Computed values

Q: What does DFT-PBEsol give for the PtGe$_3$O$_8$ (100) surface in P-42$_1$m?
A: The surface energy γ is 1.3 J/m².

Q: What does r²SCAN+D4 give for the SiSbH (0001) surface in P-3m1?
A: The surface energy γ is 0.1 J/m².